DFT results

According to DFT-r2SCAN, AlMnPt$_2$ in P4/mmm has a principal component of the electric field gradient at the platinum site of -13.3 ×10²¹ V/m² and an asymmetry parameter η of the Pt EFG tensor of 0.67.
According to r²SCAN+rVV10, HgIn4I2Br2 in C2/m has a principal component of the electric field gradient at the mercury site of 15.4 ×10²¹ V/m², an asymmetry parameter η of the Hg EFG tensor of 0.87, an abs(C$_Q$) for Hg of 144 MHz and a highest Hg NQR frequency of 80.6 MHz.
At the r²SCAN+U level, La2CuIrO6 in C2/m shows a principal component of the electric field gradient at the iridium site of -28.1 ×10²¹ V/m², an asymmetry parameter η of the Ir EFG tensor of 0.12, an abs(C$_Q$) for Ir of 554 MHz and a highest Ir NQR frequency of 277 MHz.
According to r²SCAN+rVV10 with HSE06 band edges, S on F's site in Te2O3F2 in P-1 (site 2i at 0.18 0.46 0.71, in the growth that favours it most) (remark: further charges may be stable) has a formation energy in the +2 charge state with the Fermi level at the valence band maximum of 0.04 eV.
At the DFT-HSE06 level, Rb4LiCe3S8 in R-3m shows a size of the largest magnetic moment inside any cerium atomic sphere of 0.99 μB.
At the r²SCAN with HSE06 band edges level, Ta on W's site in Ag2W2O7 in P-1 (site 2i at 0.23 0.79 0.05, in equilibrium with the phases into which the crystal would decompose) (remark: further charges may be stable) shows a formation energy (E$_F$ = E$_g$/2) of 0.56 eV.
According to DFT-r2SCAN, Os$_4$PrB$_4$ in P4$_2$/n has a principal component of the electric field gradient at the osmium site of 17.6 ×10²¹ V/m², an asymmetry parameter η of the Os EFG tensor of 0.71, an abs(C$_Q$) for Os of 365 MHz, a highest Os NQR frequency of 197 MHz and an asymmetry parameter η of the B EFG tensor of 0.46.
According to HSE06+SOC, free carriers (electrons) in GaInZn$_4$O$_7$ in P6$_3$/mmc has a S at carrier concentration 1e+18 cm⁻³ and T = 300 K of -316 μV K⁻¹, a S at carrier concentration 1e+19 cm⁻³ and T = 300 K of -137 μV K⁻¹ and a S at carrier concentration 1e+20 cm⁻³ and T = 300 K of -37 μV K⁻¹.
According to r²SCAN+SOC, YCoCuGe2 in I-4m2 has a m$_L$(Y) with spins along the c direction of 0.003 μB and an orbital magnetic moment of yttrium with spins along the a axis of 0.008 μB.
According to DFT-r2SCAN, SnNaN in P6$_3$mc has a Kurtz–Perry effective second-harmonic generation coefficient d$_{KP}$ of 9.91 pm/V and a max. d$_{SHG}$ (all polarizations parallel) of 11.0 pm/V.
According to r²SCAN+SOC, MnFe2NiN in P4/mmm has a magnetocrystalline anisotropy K of -0.66 MJ/m³ and an anisotropy energy E$_{ani}$ of -0.058 meV per magnetic atom.
According to r²SCAN+SOC, electrons in Ca2Ti7O16 in R-3 (remark: The electrons are so heavy that they may hop rather than move in bands, which the calculation assumes) has a highest power factor normalised by the relaxation time at room temperature of 19 ×10¹⁰ W/(m K² s), a highest power factor normalised by the relaxation time at 600 K of 24 ×10¹⁰ W/(m K² s) and a highest power factor normalised by the relaxation time at 900 K of 25 ×10¹⁰ W/(m K² s).
At the DFT-r2SCAN level, a neutral V vacancy in Ti7VN8 in Fm-3m (V-rich) (remark: ends as Ti on V's site, 4.2 Å from a vacancy of Ti) shows a defect formation energy of 1.68 eV.
According to r²SCAN with HSE06 band edges, Al on Zr's site in K2ZrGe2O7 in C2/c (in the growth that favours it most) has a formation energy (E$_F$ = E$_g$/2) of 1.13 eV.
At the DFT-r2SCAN level, Ir$_5$CrMg$_2$B$_2$ in P4/mbm shows an asymmetry parameter η of the Mg EFG tensor of 0.16.
At the r²SCAN+D3 level, a-Sb$_{20}$Se$_{80}$ (remark: a learned potential made the glass; the network and its density may be an artifact of the potential) shows a calculated E$_{gap}$ (excl. tail states) of 1.523 eV.
At the r²SCAN+rVV10 shifted to the HSE06 gap level, PuSc$_2$Cl$_6$ in C2/m shows a n(589 nm) of 1.62.
At the DFT-r2SCAN level, PtNi$_4$Y in Cmmm shows a principal component of the electric field gradient at the platinum site of -26.6 ×10²¹ V/m² and an asymmetry parameter η of the Pt EFG tensor of 0.68.
According to r²SCAN+SOC, RhCr in C2/m has a Cr orbital magnetic moment (spin quantization axis along [−0.14 1 −0.51]) of 0.008 μB, a Rh orbital magnetic moment (spin quantization axis along [−0.14 1 −0.51]) of 0.012 μB, a Cr orbital magnetic moment (spin quantization axis along [1 0.37 0.05]) of 0.000 μB and a Rh orbital magnetic moment (spin quantization axis along [1 0.37 0.05]) of 0.010 μB.
According to DFT-r2SCAN, MnSrAsF in P4/nmm has a Néel temperature T$_N$ of 228 K, a MFA critical temperature T$_c$ of 1040 K, a magnon band width of 122 meV and a maximum magnon velocity of 31 km s⁻¹.
According to r²SCAN+rVV10, Li2TlTmCl6 in R-3 (remark: 4f levels left out) has a bandgap calculated with spin–orbit coupling (SOC) of 4.48 eV and a calculated direct band gap with SOC of 4.76 eV.
At the DFT-r2SCAN level, 197Au Mössbauer spectroscopy of AuNi$_2$Ge$_4$ in R$\bar{3}$m shows a gold quadrupole splitting Δ of -2.62 mm/s, a principal component of the electric field gradient at the gold site of -24.7 ×10²¹ V/m² and an asymmetry parameter η of the Au EFG tensor of 0.00.
According to DFT-HSE06, Co on Hf's site in amorphous HfO2 (mean over sites) (remark: this method failed its lab check; a learned potential made the glass) has a U_eff = E(q+1) + E(q−1) − 2E(q) at q = -2 of 2.86 eV.
At the r²SCAN+SOC level, Ru$_4$MnHf$_5$ in P4/mmm shows a m$_L$(Mn) with spins along the c direction of 0.015 μB.
At the DFT-r2SCAN level, 197Au Mössbauer spectroscopy of Ga$_{13}$Au$_2$ in P$\bar{1}$ shows a gold quadrupole splitting Δ of 1.51 mm/s, a principal component of the electric field gradient at the gold site of 13.9 ×10²¹ V/m² and an asymmetry parameter η of the Au EFG tensor of 0.38.
At the DFT-r2SCAN level, 193Ir Mössbauer spectroscopy of Ir$_3$Sr$_2$O$_9$ in I23 shows an iridium quadrupole splitting Δ of -4.85 mm/s, a principal component of the electric field gradient at the iridium site of -28.4 ×10²¹ V/m² and an asymmetry parameter η of the Ir EFG tensor of 0.82.
According to HSE06+SOC, mobile holes (h⁺) in RhPtCuS$_4$ in Imma has a S at carrier concentration 1e+18 cm⁻³ and T = 900 K of 614 μV K⁻¹, a S at carrier concentration 1e+19 cm⁻³ and T = 900 K of 651 μV K⁻¹, a S at carrier concentration 1e+20 cm⁻³ and T = 900 K of 455 μV K⁻¹ and a S at carrier concentration 1e+21 cm⁻³ and T = 900 K of 254 μV K⁻¹.
According to DFT-r2SCAN, Zn$_2$AgLa$_5$ in Ibam has a principal component of the electric field gradient at the silver site of 8.09 ×10²¹ V/m² and an asymmetry parameter η of the Ag EFG tensor of 0.12.
According to r²SCAN with HSE06 band edges, the In$_{Cd}$ defect in Cd$_4$OS$_3$ in Pmn2$_1$ (2a site (0, 0.82, 0.45), most favorable growth conditions for the defect) has a formation energy (E$_F$ = E$_g$/2) of -0.06 eV.
At the r²SCAN+SOC level, holes in Bi4Te5S in Cm (remark: The undoped crystal's own electrons and holes change the coefficient by 10 μV/K or more up to 10¹⁹ per cm³ at 300 K, up to 10²⁰ at 600 K and up to 10²⁰ at 900 K, and the second set's often at heavier doping and lower temperature too. Those values hang on the gap, and on giving electrons and holes the same relaxation time. r2SCAN usually makes a gap too narrow. HSE06 gives these bands a gap of 0.04 eV) shows a S at carrier concentration 1e+21 cm⁻³ and T = 300 K of 34 μV K⁻¹.
At the DFT-r2SCAN level, Pt$_6$Ni$_5$Sb in Immm shows an asymmetry parameter η of the Sb EFG tensor of 0.07.
According to DFT-r2SCAN, 193Ir Mössbauer spectroscopy of IrPrGe$_2$ in Immm has an iridium quadrupole splitting Δ of -2.77 mm/s, a principal component of the electric field gradient at the iridium site of -16.0 ×10²¹ V/m² and an asymmetry parameter η of the Ir EFG tensor of 0.87.